DFT results

* monoclinic CaAl2O4 (monocalcium aluminate) (space group P21): r2SCAN computed bandgap 4.99 eV
* monoclinic potassium magnesium sulfide K2Mg3S4 (space group P2/c): r2SCAN+rVV10 cell volume per atom 24.7 Å^3/atom
* rhombohedral BBe2FO3 (space group R-3c): r2SCAN formation energy from the elements -3.01 eV/atom
* rhombohedral magnesium molybdenum fluoride MgMoF6 (space group R-3): r2SCAN+U modulus of elasticity in shear 26 GPa, E-modulus 55 GPa
* cubic double perovskite Ba2CaMoO6(110): r2SCAN E_vac − E_VBM 5.11 eV
* tetragonal La2O2Si (space group I4/mmm), spin polarization neglected: r2SCAN formation energy from the elements -2.48 eV/atom
* orthorhombic SbScTe3 (space group Pnma): r2SCAN+D4 magnetic moment 0.00 μ_B/atom
* cubic calcium manganese zirconium fluoride Ca3MnZr4F24 (space group Pm-3m): r2SCAN formation energy from the elements -3.99 eV/atom
* monoclinic titanium iron arsenide Ti3FeAs2 (space group P21/m): a search for other structures (r2SCAN, from learned potentials' guesses) ΔE from this crystal to the lowest-energy alternative found by structure search -26 meV atom⁻¹
* orthorhombic Nb-Au compound NbAu (space group Pmmn): r2SCAN density 13.59 g/cm^3, signed distance to the hull of all other phases (positive above) 51 meV atom⁻¹, cohesive energy E_c 5.06 eV/atom, D(E_F) 0.49 per eV per atom
* monoclinic nickel tantalum oxide Ni2Ta8O15 (space group C2/c): r2SCAN density 10.75 g/cm^3, signed distance to the hull of all other phases (positive above) 288 meV atom⁻¹, cohesive energy E_c 6.98 eV/atom
* orthorhombic neodymium copper silicide Nd3CuSi3 (space group Imm2): r2SCAN formation energy from the elements -0.75 eV/atom
* orthorhombic CaGeNRu2(112) (space group Cmcm): r2SCAN WF 4.02 eV
* rutile-type iridium dioxide(101): r2SCAN surface energy γ 2.00 J/m²
* monoclinic COTi3 (space group C2/c): PBEsol+DMFT at 600 K with a fixed double counting DMFT magnetic-ion character of the band-edge states (lesser of the two edge values, 0 if there is no gap or a broad band defines it) 0.00 %
* wurtz-kesterite copper zinc silicon sulfide: HSE06 formation energy from the elements -0.70 eV/atom